{"compound": "AuAl2", "space_group": "Fm-3m", "system": "Ge migration by the vacancy mechanism, on Al's site, paired with a vacancy of Al", "method": "RPBE on r2SCAN geometries", "remark": "not checked against measurements", "solute–vacancy binding energy (positive = attractive) [eV]": 0.29}
{"compound": "β-Si₃N₄", "system": "H–Si defect pair (Hᵢ–Si(N)), on the N site with 3 Si neighbours at a mean 1.74 Å, net spin 0 μB at charge +2 and 1 μB at charge +1, in a metastable form at charge +2", "method": "HISS", "remark": "one charge is never the lowest (negative U); the pair isn't bound at some charges; such values missed their lab check", "vertical transition energy for radiative electron capture, initial charge state +2 [eV]": 2.84, "E_abs for electron photoemission to the conduction band from q = +1 (vertical) [eV]": 6.26, "classical (Franck-Condon) emission energy for radiative hole capture at charge +1 [eV]": 0.36, "vertical optical ionization energy, hole to the valence band, initial charge state +2 [eV]": 3.79}
{"compound": "amorphous In-Ga-Zn oxide (In:Ga:Zn = 1:3:2)", "system": "O atom (bonded to 2 Ga and 2 Zn; 2.51 Å from the defect) at an O vacancy (charge 0; the missing O was bonded to 1 In, 2 Ga and 1 Zn; nearest metals In at 1.6 Å, Ga at 2.0 Å, Zn at 2.1 Å, Ga at 2.2 Å and Zn at 3.6 Å)", "method": "r2SCAN", "remark": "such values missed their lab check; a learned potential made the glass", "¹⁷O NMR quadrupolar coupling parameter C_Q [MHz]": 1.75, "asymmetry parameter η of the electric field gradient tensor": 0.85}
{"compound": "orthorhombic TiSi₂", "space_group": "Cmcm", "system": "free-standing 1.51 nm diameter [001] nanowire, 45 atoms per repeat, as Ti15Si30", "method": "PBEsol on rescaled r2SCAN geometries", "remark": "this method missed its lab check on elements' work functions", "workfunction ϕ [eV]": 4.35}
{"compound": "cubic NbN", "space_group": "Fm3̄m", "system": "under a constant hydrostatic pressure of 4 GPa, in tension along [100], other stresses relaxed, stress and strain counted from the hydrostatic state", "method": "r2SCAN", "remark": "in r2SCAN the structure is unstable, or nearly so, even before it's strained", "transverse strain perpendicular to the loading direction and to [010] at 15% tensile strain [%]": -2.4, "transverse strain perpendicular to the loading direction and to [010] at 17.5% tensile strain [%]": -2.8}
{"compound": "cubic C", "space_group": "Fd3̄m", "system": "B–Al defect pair (B(C)–Al(C)), charge -1, spin 1/2, about C3v symmetry, nucleus: Al with 3 C at 1.78 Å and 1 B at 1.86 Å, part of the defect, 1.86 Å from the atom with the most spin", "method": "HSE06", "remark": "the isotropic part lacks core polarization", "smallest-magnitude principal value of the ²⁷Al hyperfine tensor [MHz]": 133, "²⁷Al principal hyperfine constant Aii (middle in magnitude) [MHz]": 133, "principal ²⁷Al hyperfine coupling of largest magnitude [MHz]": 283}
{"compound": "cubic Y₂O₃", "system": "Al on the Y site (Al(Y)), charge -1, C1 but nearly C2 symmetry", "method": "r2SCAN", "average distance between the defect Al atom and 4 neighboring O atoms [Å]": 1.860, "net μ_spin [μ_B]": 1}
{"compound": "abstraction reaction Al(CH₃)₂Cl + F → Al(CH₂)(CH₃)Cl + HF in the gas phase", "method": "PBE0-D3(BJ)//ωB97X-D3(BJ)", "remark": "the same calculation in ωB97M-V missed its lab check on activation energies; the saddle lies below the separated products", "activation enthalpy at 298 K relative to the separated reactants on the doublet surface [kJ/mol]": -185.7}
{"compound": "GaP", "system": "Hg on the Ga site (Hg(Ga)), charge 0, spin 1/2, about Cs symmetry, nucleus: P with 4 Ga at 2.36 Å, 7.84 Å from the atom with the most spin, mean of 2 alike", "method": "r2SCAN on HSE06 geometries", "remark": "probably depends on the cell's size; sensitive to the k-mesh", "local spin population from Voronoi analysis [electrons]": 0.021}
{"compound": "Cl_O in amorphous Ga-Zn oxide (Ga:Zn = 1:1)", "system": "at an O site originally bonded to Ga at 1.86 Å, Ga at 1.87 Å, Zn at 1.93 Å", "method": "DD-PBE0", "remark": "a learned potential made the glass; not checked against measurements; one site in one model; the ion has left its site, so it's more like an interstitial near a neutral vacancy", "(+1/-1) transition level below the conduction band [eV]": 0.20}
{"compound": "diffusive transport of rhenium in the bulk of molybdenum", "method": "RPBE", "remark": "the same calculation in r2SCAN missed its lab check", "activation energy for diffusion (including any defect formation energy) [eV]": 4.05}
{"compound": "shorted capacitor of monoclinic (P21/c) HfO2 (001) between RuAl(110) electrodes", "system": "8 cation planes thick, clamped to the polar phase's lattice, twofold axis a along the polar phase's long axis, CsCl-type RuAl strained to fit the film, abrupt single-domain model", "method": "RPBE on r2SCAN+rVV10 geometries", "remark": "the same calculation in HSE06 missed its lab check", "two-interface average electron barrier Φe [eV]": 1.42, "hole Schottky barrier φp (top and bottom interface average) [eV]": 2.83}
{"compound": "clean GaN(101̄0) surface", "system": "surface Ga atom (bonded to 3 N, and to N of the adsorbate; level with the adsorbate-free surface's top heavy atom) beside intact adsorbed SiMe3(NMe2), coverage 1.01 per nm²", "method": "PBEsol ΔSCF on r2SCAN+rVV10 geometries", "remark": "its lab check passed, but had no case like this; at best metastable, as a reacted form is lower", "Ga 2p3/2 binding energy shift relative to the substrate peak [eV]": 0.23}
{"compound": "Ir(111) (clean)", "system": "band of the rock of CH3 bonded to N (the 3rd highest in wavenumber of 3 such; one mode per cell) at the reacting site after the step SiMe3* → SiMe2* + Me* (earlier: SiMe3(NMe2) dissociates at its bond to NMe2), 1.0 nm² cell", "method": "PBEsol", "remark": "such values missed their lab check in r2SCAN+rVV10; the product may have lower forms", "ω_harm [cm⁻¹]": 1024}
{"compound": "unsupported 6-cation-layer (010) slab cleaved from ferroelectric o-ZrO₂ (Pca21)", "system": "polar axis c, 2×1 cell, bare, doped with 2 Al for Zr and 1 O vacancy per 54 Å² cell, dopants in the outermost cation layer", "method": "LDA on r2SCAN+rVV10 geometries", "remark": "the same calculation in r2SCAN+rVV10 missed its lab check; the doped film is only metastable with the dopants in the middle; includes a rearrangement of a face with the dopants in the middle", "segregation energy E_seg relative to the slab centre (negative = favourable) [eV per Al]": -0.543}
{"compound": "4H-SiC", "system": "vanadium on the Si site next to a Si-on-C antisite defect, 4H polytype, charge +2, spin 1/2, on the hexagonal site of C and the hexagonal site of Si, about Cs symmetry, nucleus: Si with 4 C at 1.88 to 1.90 Å, 3.59 Å from the atom with the most spin, mean of 2 alike", "method": "DD-PBE0 on HSE06 geometries", "remark": "rough, as it's sensitive to the k-mesh; the isotropic part lacks core polarization", "Fermi-contact hyperfine coupling a for silicon-29 [MHz]": -9.28, "²⁹Si anisotropic HFCC A_aniso (A∥ = A_iso + 2A_aniso) [MHz]": -0.81}